β-gallia (C2/m, no. 12), Ga vacancy complexed with N incorporated on the O sublattice (VGa–NO), charge +3, spin 1/2, on the Ga site with 4 O at a mean 1.84 Å and the O site with 3 Ga at a mean 1.91 Å, about Cs symmetry, nucleus: Ga with 5 O at 1.89 to 2.04 Å, 3.22 Å from the atom with the most spin
functional: PBEsol on HSE06 geometries
remark: the isotropic part lacks core polarization
A_iso(⁶⁹Ga): 11.7 MHz
Ga-69 dipolar hyperfine constant A_dip (A∥ = A_iso + 2A_dip): 1.83 MHz

GaN (gallium mononitride), H at an interstitial site complexed with the Ga vacancy (Hᵢ–V_{Ga}), charge 0, spin 1, about Cs symmetry, nucleus: Ga with 4 N at 1.93 to 1.95 Å, 1.93 Å from the atom with the most spin, mean of 2 alike, the lower in isotropic coupling's size of 2 such
functional: PBEsol on HSE06 geometries
remark: the isotropic part lacks core polarization
A_iso(⁶⁹Ga): -40.4 MHz
Ga-69 dipolar hyperfine constant A_dip (A∥ = A_iso + 2A_dip): 0.86 MHz

InGaZnO4 (P2/m), Sn on In's site next to Zn on Ga's site, Ga and Zn ordered in rows, charge +1, spin 1/2, on the In site with 6 O at a mean 2.19 Å, about Cs symmetry, nucleus: Ga with 5 O at 1.89 to 2.00 Å, 1.94 Å from the atom with the most spin
functional: HSE06
remark: the isotropic part lacks core polarization
A_iso(⁶⁹Ga): -68.7 MHz
Ga-69 dipolar hyperfine constant A_dip (A∥ = A_iso + 2A_dip): 1.11 MHz

GaAs (gallium monoarsenide), As vacancy complexed with N incorporated on the As sublattice (VAs–NAs), charge 0, spin 1/2, about C1 symmetry, nucleus: Ga with 4 As at 2.45 to 2.46 Å, 4.09 Å from the atom with the most spin
functional: PBEsol on HSE06 geometries
remark: this charge is never the stable one; the isotropic part lacks core polarization
A_iso(⁶⁹Ga): 87.3 MHz
Ga-69 dipolar hyperfine constant A_dip (A∥ = A_iso + 2A_dip): 4.43 MHz